Simulation summary

When AlHf₄N₈Ta₂ in I4/mmm, No. 139 is calculated with DFT (r2SCAN), the crystallographic density D_x is 11.81 g/cm^3, the signed distance to the hull of all other phases (positive above) is 106 meV per atom, the cohesive energy per atom is 7.16 eV/atom and the density of states at the Fermi level is 0.21 per eV per atom. When a (001)-oriented Al₄GaGeTi₂ surface in C2/m, No. 12 is calculated with DFT (r2SCAN), the work function is 4.44 eV.